Computed values

| compound | symmetry | functional | remark | formation energy from the elements [eV atom⁻¹] |
|---|---|---|---|---|
| Ti-Mo-Zn compound Ti2MoZn3 | P4/mmm | AM05 | doubtful: it includes the strain energy of another functional's geometry | -0.12 |
| Mg-Sc-Au compound MgScAu2 | Fm-3m | HSE | - | -0.76 |
| La-Sc-Ga compound LaSc2Ga2 | I4/mmm | GGA-PBEsol | - | -0.51 |
| Al3As2Sb | P3m1 | r²SCAN | - | -0.46 |
| CsLiMgTe2 | C2/m | MACE-MPA-0 (machine-learned potential) | - | -1.08 |
| WMoTe4 (tungsten molybdenum telluride) | R3m | rVV10 | - | -0.07 |
| Ni3PdZn4As4 (nickel palladium zinc arsenide) | P-43m | r²SCAN | - | -0.27 |
| Ti-Pt compound TiPt2 | Immm | r²SCAN | - | -0.95 |
| WAlO4 | P21/c | HSE | - | -2.34 |
| La6SnSiC2 | Fm-3m | PET-MAD-S 1.6 (machine-learned potential) | - | -0.49 |
| InAl7As5Sb3 | R3m | r²SCAN | - | -0.43 |
| Sr2AgAu4Sb3 (strontium silver gold antimonide) | P-4m2 | optB88-vdW | doubtful: it includes the strain energy of another functional's geometry | -0.48 |